methyl-functionalized amorphous SiO<sub>2</sub> (model of SiOCH) with 2.8 Si-CH<sub>3</sub>/nm² and 1.4 OH/nm², reaction O-H* + Hf(MeCp)2Me2 → O-Hf(MeCp)2Me* + CH4 (Hf(MeCp)2Me2 = dimethylbis(methylcyclopentadienyl)hafnium), supercell area of 1.45 nm² / rev-vdW-DF2//r2SCAN+rVV10 (remark: r2SCAN+rVV10 missed its lab check on barriers; one patch of a glass that a learned potential made; the slab may have a lower form) / activation barrier from the adsorbed state: 0.45 eV / energy of the transition state with respect to the separated reactants: -0.29 eV
H/Si(111), reaction SiHCl(g) + H* → SiH2Cl* (insertion in a surface bond) at a surface Si atom, simulation cell of area 1.15 nm² / rev-vdW-DF2//r2SCAN+rVV10 (remark: not checked against measurements) / activation energy from the adsorbed state: 0.04 eV / barrier height measured from the separated reactants: -0.64 eV / reverse barrier: 1.67 eV